CsFe3Ti3F22 (space group P1, #1); r²SCAN+U; bulk modulus 19 GPa
V5Fe10Ga4Ge (space group I4/m, #87), double counting: fixed, bands: pbesol, kelvin: 600; PBEsol+DMFT at 600 K with a fixed double counting, paramagnetic; paramagnet's gap by DMFT 0.0 eV; mass enhancement by DMFT 1.63; electronic heat capacity coefficient γ by DMFT, per formula unit 58.0 mJ/(mol K²); paramagnet's largest lasting local moment along one axis by DMFT 0.33 μB; largest instantaneous local moment along one axis by DMFT 1.77 μB
MoNi3As3 (space group Pnma, #62); r²SCAN+rVV10; net moment 0.00 μB/atom
BaMnO2 (space group I-42d, #122); HSE06; mean altermagnetic splitting in HSE06 0.013 eV
Ti3CoN (space group Pm-3m, #221); r²SCAN; volume 13.3 Å³/atom
tetragonal calcium chloride; derived from diffusion Monte Carlo on cohesion (with LDA's fixed nodes) and from the RPA on formation and cohesion (on r²SCAN's orbitals); shortfall of the RPA's cohesive energy 0.30 eV per atom
Ba4TiAs4 (210) surface (space group P-43n, #218); r²SCAN (remark: may be polar); surface energy 0.67 J/m2
La3GaP4 (space group P2_1/m, #11); r²SCAN+rVV10; volume 24.4 Å³/atom
Ga2GeS (space group I-42d, #122); r²SCAN+rVV10; computed band gap 1.23 eV
BeV2O6 (space group C2, #5); HSE06; net moment 0.00 μB/atom
CaMnGe (space group Pnma, #62); r²SCAN; shear modulus 46 GPa; Young's modulus 109 GPa
NiPtS2 (space group Pmmm); r²SCAN+rVV10; density 7.80 g/cm³; cohesive energy 4.77 eV/atom; states at Fermi level 0.077 per eV per atom
Co7Zn (100) surface (space group Fm-3m, #225); r²SCAN; surface energy 2.22 J/m2
AlGeSe (space group P-3m1); r²SCAN+rVV10; density 4.09 g/cm³; cohesive energy 4.08 eV/atom
LuNi7O8 (space group I4/mmm); r²SCAN+U; shear modulus 92 GPa; Young's modulus 239 GPa
Fe6TeO12 (4-1-32) surface (space group R-3, #148); r²SCAN (remark: perhaps lowered by a distortion); surface energy 0.99 J/m2
Ir2WTe6 (space group C2/c, #15); r²SCAN+rVV10; exfoliation energy 20.9 meV/Å²
SrV3NSe4 (space group Pmma); r²SCAN; net moment 0.00 μB/atom
Y3CuO5 (space group R-3); r²SCAN; energy of formation -3.19 eV/atom
V3Fe3Sn4 (space group P-3m1, #164); r²SCAN; computed band gap 0.00 eV
Y2TaPdS6 (space group P2_1/m, #11); r²SCAN+rVV10; volume 18.4 Å³/atom
Cd3CoFeCr7S16 (space group P6_3mc, #186); r²SCAN; bulk modulus 86 GPa
CuMgNiO3 (space group Cm), start: HSE06; spin-polarised G₀W₀@HSE06; margin from the conduction edge up to the lowest empty d level by G0W0 from HSE06 0.00 eV
Ni2Pd11Sb2 (111) surface (space group C2/m, #12); r²SCAN; surface energy 1.52 J/m2